formula & case & method & remark & quadrupole coupling C_Q of ⁶⁷Zn [MHz] \\
\hline
amorphous InGaZnO4 of low density (5.24 g/cm³) & Zn atom (bonded to 3 O; to 4 O without the defect; 2.53 Å from the defect) at an O vacancy (charge +2; the missing O was bonded to 1 In and 3 Zn; nearest metals In at 2.2 Å, Zn at 2.3 Å, Zn at 2.4 Å, Zn at 2.5 Å and Ga at 3.6 Å) & HSE06 on r²SCAN geometries & such values missed their lab check; a learned potential made the glass; includes a lasting rearrangement of the glass & 51.0 \\